At the r2SCAN+rVV10 level, C8H7N3O3 (Cc) shows a mean C Bader volume of 9.9 Å^3, a mean H Bader volume of 5.3 Å^3, a mean O Bader volume of 17.1 Å^3 and a mean N Bader volume of 10.9 Å^3.

At the r2SCAN+rVV10 level, C16H14O4 (P-1) shows an electron effective mass along the a axis of 2.8 m0.

At the r2SCAN+U level, EuCuIn4 (Cmcm) shows a mean local plus induced spin moment per Eu atom of 7.09 Bohr magnetons.

At the DFT-HSE06 level, CaS2 (I4/mcm) shows a calculated bandgap of 2.1 eV.

At the DFT-HSE06 level, C4H20MnN2O10S2 (P-1) shows a calculated bandgap of 5.9 eV.

At the DFT-r2SCAN level, ordered Hf1.5Zr1.5Al (R32) shows a minimum Hf–Zr interatomic distance of 2.75 Å and a minimum Hf–Al interatomic distance of 3.07 Å.

According to DFT-r2SCAN, Ca2PdZn7 (P-4m2) has a magnitude of the Pd quadrupole coupling constant of 16.0 MHz and a highest zero-field quadrupole resonance frequency of the Pd nuclei of 4.79 MHz.

At the DFT-r2SCAN level, La2Pt3AgZn4 (P-4m2) shows a hyperbolic bandwidth of 0.00 eV and an average imaginary part of the interband relative permittivity (800–2500 nm) of 43.

At the DFT-r2SCAN level, YBi2IrO8 (Cmmm) shows an average Y Bader charge of 2.29 e, an average Bi Bader charge of 2.21 e, an average Ir Bader charge of 2.16 e and an average O Bader charge of -1.11 e.

At the DFT-r2SCAN level, Ta2Mo (P4/mmm) shows an ε_2 at 3 eV excluding the intraband (Drude) term of 19 and an ε_2 at 5 eV excluding the intraband (Drude) term of 17.

At the r2SCAN+U level, BaCu(PO4)Cl (P212121) shows an average Ba Bader charge of 1.68 e, an average Cu Bader charge of 1.26 e, an average P Bader charge of 3.86 e, an average O Bader charge of -1.51 e and an average Cl Bader charge of -0.78 e.

At the DFT-r2SCAN level, CaIn6 (P4/nbm) shows an ε_2 at 0.5 eV excluding the intraband (Drude) term of 106, an ε_2 at 0.75 eV excluding the intraband (Drude) term of 51, an ε_2 at 1 eV excluding the intraband (Drude) term of 37, an ε_2 at 1.25 eV excluding the intraband (Drude) term of 47, an ε_2 at 1.5 eV excluding the intraband (Drude) term of 45 and an ε_2 at 2 eV excluding the intraband (Drude) term of 35.